Computed values

At the r2SCAN+rVV10//rev-vdW-DF2 level, NO* on Mo(110) with C5H5 preadsorbed at 2.3 nm⁻² (supercell area of 1.75 nm²) (remark: the same calculation in rev-vdW-DF2 missed its lab check on clean surfaces) shows an adsorption energy, with more negative values meaning stronger binding of -4.13 eV.
According to rev-vdW-DF2, Al(Me-amd)(C₂H₅)₂ adsorbed on Al-terminated Ni₂Al₃(10-11) (Me-amd: N,N'-dimethylacetamidinate) (remark: this method missed its lab check) has an adsorption energy, with more negative values meaning stronger binding of -2.30 eV and a formation energy ΔE_f with respect to solid aluminum and gaseous CH₄, NH₃ and H₂ of 3.84 eV.
According to rev-vdW-DF2, atomic I on CH₂CHCH₂-precovered (1.7 nm⁻²) Ni/Si-terminated NiSi(111) (supercell area of 1.16 nm²) (remark: this method missed its lab check on clean surfaces) has an adsorption energy, with more negative values meaning stronger binding of -2.89 eV and a change in E_ads with respect to the pristine surface (positive = less strongly bound) of -0.09 eV.
At the rev-vdW-DF2//r2SCAN+rVV10 level, trisilylamine adsorbed on clean In₀.₅Ga₀.₅As(110) (coverage 0.69 × 10¹⁴ cm⁻², molecular state) (remark: the same calculation in r2SCAN+rVV10 missed its lab check; the alloy is an ordered stand-in) shows an E_ad (negative values indicate attraction to the surface) of -0.65 eV.
According to r2SCAN+rVV10, SiMe3Cl adsorbed on β-Si3N4(0001) with 6.0 Cl and 6.0 NH per nm² (coverage 0.67 × 10¹⁴ cm⁻², molecular state) (remark: not checked against measurements) has an E_ad (negative values indicate attraction to the surface) of -0.32 eV.
According to HSE06-D3//r2SCAN+rVV10, SF6 adsorbed on a free monolayer of WS2 (coverage 0.72 per nm², intact) (remark: not checked against measurements) has an E_ad (negative values indicate attraction to the surface) of -0.28 eV.
At the r2SCAN+rVV10 level, adsorbed SiHCl₃ on Si(110):H with every surface Si site bearing one H (coverage 0.80 × 10¹⁴ cm⁻², molecular state) (remark: not checked against measurements) shows an E_ad (negative values indicate attraction to the surface) of -0.28 eV.
At the RPBE-D3//r2SCAN+rVV10 level, GaMe3 adsorbed on GaN(0001), with three Cl for every four top Ga atoms (coverage 0.95 per nm², intact) (remark: not checked against measurements; partly dissociated, with a bond stretched by over 18%; the slab has an unscreened polarization field; at best metastable, as a reacted form is lower in r2SCAN+rVV10; a bond of the surface opens) shows an E_ad (negative values indicate attraction to the surface) of -0.52 eV.
According to vdW-DF2, SiH₂I₂ on unpassivated, bare Cu(100) (coverage 0.99 × 10¹⁴ cm⁻², molecular state) (remark: the same calculation in r2SCAN+rVV10 missed its lab check; at best metastable, as a reacted form is lower in r2SCAN+rVV10) has an E_ad (negative values indicate attraction to the surface) of -0.42 eV.
According to RPBE-D3//r2SCAN+rVV10, O₃ on bare (11-20)-oriented 4H-SiC (coverage 0.93 × 10¹⁴ cm⁻², molecular state) (remark: the same calculation in r2SCAN+rVV10 missed its lab check; at best metastable, as a reacted form is lower in r2SCAN+rVV10) has an E_ad (negative values indicate attraction to the surface) of -3.77 eV.
At the optB88-vdW//rev-vdW-DF2 level, N₂H₄ adsorbed on Ir(211) already carrying 9.1 NH adsorbates per square nanometre (supercell area of 1.09 nm²) (remark: the same calculation in rev-vdW-DF2 missed its lab check on clean surfaces) shows an adsorption energy, with more negative values meaning stronger binding of -1.26 eV and a change in E_ads with respect to the pristine surface (positive = less strongly bound) of 0.76 eV.
According to r2SCAN+rVV10//rev-vdW-DF2, CoCl₂ adsorbed on silicon-terminated CoSi₂(111) after deposition of 16.1 at./nm² of silicon (supercell area of 1.12 nm²) (remark: the same calculation in rev-vdW-DF2 missed its lab check on clean surfaces; it may split as it lands) has an adsorption energy, with more negative values meaning stronger binding of -2.86 eV and a change in E_ads with respect to the pristine surface (positive = less strongly bound) of 0.13 eV.
According to ωB97M-V//r2SCAN+rVV10, WF₆/monolayer MoSe₂, freestanding (coverage 0.66 × 10¹⁴ cm⁻², molecular state) (remark: not checked against measurements) has an E_ad (negative values indicate attraction to the surface) of -0.30 eV.
According to r2SCAN+rVV10, GaEt3 adsorbed on bare Al(111) (coverage 0.91 per nm², intact) (remark: this method missed its lab check; at best metastable, as a reacted form is lower in r2SCAN+rVV10) has an E_ad (negative values indicate attraction to the surface) of -0.74 eV.
At the r2SCAN+rVV10//rev-vdW-DF2 level, atomic F adsorbed on Si-terminated NbSi₂(10-12) precovered with 16.3 F per nm² (supercell area of 1.53 nm²) (remark: the same calculation in rev-vdW-DF2 missed its lab check on clean surfaces; the surface itself rearranges; the layer rearranges into a higher form than its reference, and a lower one may exist; the layer has a lower arrangement that the search missed; may include a further rebuilding of the surface) shows an adsorption energy, with more negative values meaning stronger binding of -4.78 eV and a change in E_ads with respect to the pristine surface (positive = less strongly bound) of 0.30 eV.
At the rev-vdW-DF2 level, Pt(111) with adsorbed AlH₃ (remark: this method missed its lab check) shows an adsorption energy, with more negative values meaning stronger binding of -3.54 eV and a reaction energy for formation from Al(s) and H₂(g) of -2.16 eV.
At the optB88-vdW//rev-vdW-DF2 level, CH3 adsorbed on Si-terminated tetragonal MoSi2(112) precovered with 6.5 CH3 per nm² (supercell area of 1.24 nm²) (remark: the same calculation in rev-vdW-DF2 missed its lab check on clean surfaces; the surface itself rearranges; the layer rearranges into a higher form than its reference, and a lower one may exist; the layer has a lower arrangement that the search missed; may include a further rebuilding of the surface) shows an adsorption energy, with more negative values meaning stronger binding of -1.46 eV and a change in E_ads with respect to the pristine surface (positive = less strongly bound) of 1.36 eV.
At the rev-vdW-DF2//r2SCAN+rVV10 level, SiH(NMe2)3 adsorbed on bare GaAs(110) (coverage 0.74 per nm², intact) (remark: the same calculation in r2SCAN+rVV10 missed its lab check) shows an E_ad (negative values indicate attraction to the surface) of -0.76 eV.
At the optB88-vdW//rev-vdW-DF2 level, CH₃NCH₂ adsorbed on silicon-terminated Mo₃Si(110) after deposition of 17.7 at./nm² of silicon (supercell area of 1.35 nm²) (remark: the same calculation in rev-vdW-DF2 missed its lab check on clean surfaces; the search may have missed a lower arrangement of the layer) shows an adsorption energy, with more negative values meaning stronger binding of -2.06 eV and a change in E_ads with respect to the pristine surface (positive = less strongly bound) of -0.39 eV.
According to rev-vdW-DF2, CH₃CH(CH₃)OH adsorbed on Rh(111) already carrying 3.0 CH₂CHCH₂ adsorbates per square nanometre (supercell area of 1.01 nm²) (remark: this method missed its lab check on clean surfaces) has an adsorption energy, with more negative values meaning stronger binding of -0.67 eV.
According to rev-vdW-DF2//r2SCAN+rVV10, pyridine adsorbed on fluorinated α-Al2O3(0001), with 5.1 terminal F and 5.1 bridging F per nm² (coverage 0.73 × 10¹⁴ cm⁻², molecular state) (remark: not checked against measurements; a bond of the surface opens) has an E_ad (negative values indicate attraction to the surface) of -1.72 eV.
At the HSE06-D3//r2SCAN+rVV10 level, Zr(NEtMe)4 adsorbed on hydroxylated bixbyite Y2O3(111), with 3.1 bridging OH per nm² (coverage 0.52 per nm², intact) (remark: not checked against measurements) shows an E_ad (negative values indicate attraction to the surface) of -2.52 eV.
At the rev-vdW-DF2 level, BH₃ adsorbed on Ru(0001) already carrying 11.8 O adatoms per square nanometre (supercell area of 1.02 nm²) (remark: this method missed its lab check on clean surfaces) shows an adsorption energy, with more negative values meaning stronger binding of -1.46 eV and a change in E_ads with respect to the pristine surface (positive = less strongly bound) of 1.54 eV.
At the ωB97M-V//r2SCAN+rVV10 level, NH₂/diamond(100)-2×1 (bare, symmetric dimers) (coverage 0.99 × 10¹⁴ cm⁻², molecular state) (remark: the same calculation in r2SCAN+rVV10 missed its lab check) shows an E_ad (negative values indicate attraction to the surface) of -3.73 eV.
According to RPBE//rev-vdW-DF2, H₂* on Al-terminated RuAl(100) precovered by N(CH₃)₂* at 3.7 nm⁻² (supercell area of 1.07 nm²) (remark: the same calculation in rev-vdW-DF2 missed its lab check on clean surfaces; the layer rearranges into a lower form than its reference) has an adsorption energy, with more negative values meaning stronger binding of 0.02 eV and a change in E_ads with respect to the pristine surface (positive = less strongly bound) of 0.02 eV.
At the r2SCAN+rVV10 level, H₂ on unpassivated, bare Ni(111) (coverage 1.20 × 10¹⁴ cm⁻², molecular state) (remark: this method missed its lab check; partly dissociated, with a bond stretched by over 18%; at best metastable, as a reacted form is lower in r2SCAN+rVV10) shows an E_ad (negative values indicate attraction to the surface) of -0.34 eV.
According to RPBE//rev-vdW-DF2, AlF₃ on Al-terminated NiAl(100) (remark: the same calculation in rev-vdW-DF2 missed its lab check) has an adsorption energy, with more negative values meaning stronger binding of -2.08 eV and an E_form (ref. Al(s), HF(g), H₂(g)) of -5.60 eV.
At the HSE06-D3//r2SCAN+rVV10 level, C₂H₆ on the rutile SnO₂ (110) surface, bare (coverage 0.78 × 10¹⁴ cm⁻², molecular state) (remark: depends on the slab's thickness) shows an E_ad (negative values indicate attraction to the surface) of -0.56 eV.
According to optB88-vdW//rev-vdW-DF2, SiCl₂ adsorbed on Ni-terminated δ-Ni₂Si(100) (axes b < a < c) precovered with 13.4 Si per nm² (supercell area of 1.05 nm²) (remark: the same calculation in rev-vdW-DF2 missed its lab check on clean surfaces; the surface itself rearranges; the layer rearranges into a higher form than its reference, and a lower one may exist) has an adsorption energy, with more negative values meaning stronger binding of -2.38 eV and a change in E_ads with respect to the pristine surface (positive = less strongly bound) of 0.18 eV.
At the HSE06-D3//r2SCAN+rVV10 level, CF2 adsorbed on AlN(0001), with OH on three in four of the top Al atoms and H2O on the rest (coverage 1.00 per nm², intact) (remark: not checked against measurements; the slab has an unscreened polarization field; the surface is metastable, as it has a lower form; at best metastable, as a reacted form is lower in r2SCAN+rVV10) shows an E_ad (negative values indicate attraction to the surface) of -0.33 eV.
At the rev-vdW-DF2 level, iPrOH/clean Pd(111) (coverage 0.95 × 10¹⁴ cm⁻², molecular state) (remark: the same calculation in r2SCAN+rVV10 missed its lab check) shows an E_ad (negative values indicate attraction to the surface) of -0.74 eV.
According to optB88-vdW//rev-vdW-DF2, RuF₅ on Cl-precovered (6.2 Cl/nm²) Ru/Si-terminated CsCl-type RuSi(110) (supercell area of 0.97 nm²) (remark: the same calculation in rev-vdW-DF2 missed its lab check on clean surfaces; the surface itself rearranges; an adsorbed state may be short-lived; the search may have missed a lower arrangement of the layer) has an adsorption energy, with more negative values meaning stronger binding of -3.15 eV and a change in E_ads with respect to the pristine surface (positive = less strongly bound) of 1.52 eV.